Calculated properties

| formula | space group | case | functional | remark | result |
|---|---|---|---|---|---|
| Cs3Mo2O6F3 | P63/mmc | - | DFT (r2SCAN) | - | Mo–O nearest-neighbor distance 1.74 Å; Mo–F nearest-neighbor distance 2.19 Å; Cs–O nearest-neighbor distance 3.15 Å |
| monoclinic BaB2S4 | Cc, no. 9 | - | DFT (r2SCAN) | - | highest polar longitudinal optical phonon frequency 916 cm⁻¹ |
| orthorhombic DyAsSe | Pnma, no. 62 | calculated at 300 K | DFT (r2SCAN) | metallic, and in good metals electrons carry most of the heat; the lattice part leaves out scattering by electrons, so may be too high | κL,a 2.8 W m-1 K-1; lattice thermal conductivity κl in the b direction 8.0 W m-1 K-1; κL along c 6.8 W m-1 K-1 |
| hexagonal YPt2B | P6_222, no. 180 | - | DFT (r2SCAN) | - | temperature coefficient of resistance (TCR) at 300 K 0.38 % per K; volume resistivity at 77 K 12 μΩ·cm; ρ_wire (8 nm, 300 K, best of three axes) 68 μΩ·cm; 300 K current-weighted mean free path of conduction electrons 11 nm; Drude scattering time τ at 300 K 27 fs; κel at 300 K from the Wiedemann–Franz relation 11 W m-1 K-1 |
| KAs4O6I | P6/mmm | - | r²SCAN and r²SCAN+rVV10 | - | ion-clamped dielectric constant 4.10; ionic permittivity 6.01; refractive index 2.02; birefringence 0.381; normal-incidence reflectance below the band gap 0.115; high-frequency polarizability α∞ 26.3 Å³ per formula unit |
| tetragonal Pd23Pt6Sb | I4/mmm, no. 139 | - | DFT (r2SCAN) | - | total magnetic moment per atom 0.3 μ_B/atom |
| orthorhombic HoMoB4 | Pbam, no. 55 | calculated at 600 K | DFT (r2SCAN) | - | lattice thermal conductivity 13 W m-1 K-1; phonon thermal conductivity of the isotopically pure crystal 13 W m-1 K-1; lattice contribution to the thermal conductivity with 100 nm grains 6.5 W m-1 K-1; thermal diffusivity α (lattice only) 3.6 mm²/s; heat capacity at constant volume (Cv) 3.49 MJ/(m³ K); heat-capacity-weighted anharmonic linewidth (% of frequency) 1.0 |
| AgZnPS4 | I-4 | at 300 K | DFT (r2SCAN) | - | κL,a 1.8 W m-1 K-1; lattice thermal conductivity κl in the b direction 1.8 W m-1 K-1; κL along c 1.9 W m-1 K-1 |
| tetragonal CsRb2PdF5 | P4/mbm, no. 127 | - | DFT (r2SCAN) | - | frequency of the most intense IR-active phonon 527 cm⁻¹; IR intensity of the most intense mode 330 km/mol; sum of infrared (IR) band intensities 1246 km/mol; highest polar longitudinal optical phonon frequency 564 cm⁻¹ |
| RbIn4Br5 | I4/m | - | r²SCAN+rVV10 | has imaginary modes; without LO-TO splitting | maximum zone-center phonon frequency (no LO-TO splitting) 126 cm⁻¹ |
| orthorhombic Ba2Se3 | Cmc2_1, no. 36 | - | r²SCAN+rVV10 | - | root-mean-square displacement of Ba along one axis at 0 K 0.045 Å; root-mean-square displacement of Se along one axis at 0 K 0.051 Å |
| orthorhombic Sr2AlSbS5 | Cmc2_1, no. 36 | - | DFT (r2SCAN) | has imaginary modes; without LO-TO splitting | maximum zone-center phonon frequency (no LO-TO splitting) 490 cm⁻¹ |